With r2SCAN meta-GGA, we obtain for a Be3Tl gate on Al2O3 (remark: a learned potential made the glass; this method failed a lab check: effective work function on HfO₂) an effective work function of 3.65 eV.
Calculations on Pd on amorphous ZrO2 with r2SCAN meta-GGA (remark: a learned potential made the glass; this method failed a lab check: effective work function on HfO₂) yield an effective work function of 4.96 eV.
Calculations on a Co3Zr gate on ZrO2 with r2SCAN meta-GGA (remark: a learned potential made the glass; this method failed a lab check: effective work function on HfO₂) yield an effective work function of 4.01 eV.
With r2SCAN meta-GGA, we obtain for Pt3Ag on amorphous SiO2 (remark: a learned potential made the glass) an effective work function of 4.42 eV, a work function of the parted electrode of 4.37 eV and a unrelaxed work of separation of 0.362 J/m².
Calculations on an AlCo gate on Al2O3 with r2SCAN meta-GGA (remark: a learned potential made the glass; this method failed a lab check: effective work function on HfO₂) yield an effective work function of 3.76 eV.
Calculations on an AuMn gate on HfO2 with r2SCAN meta-GGA (remark: a learned potential made the glass; this method failed a lab check: effective work function on HfO₂) yield an effective work function of 4.52 eV.
With r2SCAN meta-GGA, we obtain for Ga3Ba on amorphous HfO2 (remark: a learned potential made the glass; this method failed a lab check: effective work function on HfO₂) an effective work function of 3.28 eV.
With r2SCAN meta-GGA, we obtain for a Ba3Ag gate on ZrO2 (remark: a learned potential made the glass; this method failed a lab check: effective work function on HfO₂) an effective work function of 3.51 eV.
With r2SCAN meta-GGA, we obtain for an OsTi gate on Al2O3 (remark: a learned potential made the glass; this method failed a lab check: effective work function on HfO₂) an effective work function of 3.88 eV.
Calculations on a CoMn gate on Al2O3 with r2SCAN meta-GGA (remark: a learned potential made the glass; this method failed a lab check: effective work function on HfO₂) yield an effective work function of 4.52 eV.
With r2SCAN meta-GGA, we obtain for Ti3Mg on amorphous ZrO2 (remark: a learned potential made the glass; this method failed a lab check: effective work function on HfO₂) an effective work function of 3.61 eV.
With r2SCAN meta-GGA, we obtain for an In3Hf gate on Al2O3 (remark: a learned potential made the glass; this method failed a lab check: effective work function on HfO₂) an effective work function of 4.01 eV.
With r2SCAN meta-GGA, we obtain for AgSi on amorphous Al2O3 (remark: a learned potential made the glass; this method failed a lab check: effective work function on HfO₂) an effective work function of 4.13 eV.
Calculations on SbZr on amorphous HfO2 with r2SCAN meta-GGA (remark: a learned potential made the glass; this method failed a lab check: effective work function on HfO₂) yield an effective work function of 3.70 eV.
With r2SCAN meta-GGA, we obtain for WZr on amorphous HfSiO4 (remark: a learned potential made the glass; this method failed a lab check: effective work function on HfO₂) an effective work function of 3.91 eV.
Calculations on an Al3Sc gate on HfO2 with r2SCAN meta-GGA (remark: a learned potential made the glass; this method failed a lab check: effective work function on HfO₂) yield an effective work function of 3.45 eV.
With r2SCAN meta-GGA, we obtain for a Ca3Cr gate on HfO2 (remark: a learned potential made the glass; this method failed a lab check: effective work function on HfO₂) an effective work function of 3.25 eV.
Calculations on a MoSc gate on HfO2 with r2SCAN meta-GGA (remark: a learned potential made the glass; this method failed a lab check: effective work function on HfO₂) yield an effective work function of 3.37 eV.
Calculations on a Hf3Pt gate on SiO2 with r2SCAN meta-GGA (remark: a learned potential made the glass) yield an effective work function of 3.70 eV, a work function of the parted electrode of 3.53 eV and a unrelaxed work of separation of 2.97 J/m².
Calculations on a LaTl gate on HfO2 with r2SCAN meta-GGA (remark: a learned potential made the glass; this method failed a lab check: effective work function on HfO₂) yield an effective work function of 3.25 eV.
Calculations on a Pb3Ba gate on Al2O3 with r2SCAN meta-GGA (remark: a learned potential made the glass; this method failed a lab check: effective work function on HfO₂) yield an effective work function of 3.44 eV.
With r2SCAN meta-GGA, we obtain for an Ir3V gate on ZrO2 (remark: a learned potential made the glass; this method failed a lab check: effective work function on HfO₂) an effective work function of 4.55 eV.
With r2SCAN meta-GGA, we obtain for a Cr3W gate on HfO2 (remark: a learned potential made the glass; this method failed a lab check: effective work function on HfO₂) an effective work function of 3.90 eV.
Calculations on NiPt on amorphous HfO2 with r2SCAN meta-GGA (remark: a learned potential made the glass; this method failed a lab check: effective work function on HfO₂) yield an effective work function of 4.82 eV.
With r2SCAN meta-GGA, we obtain for Rh3Pd on amorphous SiO2 (remark: a learned potential made the glass) an effective work function of 4.60 eV, a work function of the parted electrode of 4.74 eV and a unrelaxed work of separation of 0.480 J/m².